r2SCAN meta-GGA run on β-gallia, complex of a Mg dopant on a Ga site and the Ga self-interstitial, defect charge +2, Ga sites with CN = 4 (host Ga–O 1.84–1.87 Å) and CN = 6 (host Ga–O 1.94–2.07 Å) (remark: such values missed their lab check) finished: initial-state ΔBE(O 1s) vs. defect-free crystal (single atom at r = 4.1 Å from defect center) = 0.85 eV, initial-state ΔBE(O 1s) vs. defect-free crystal (single atom at r = 4.2 Å from defect center) = -0.21 eV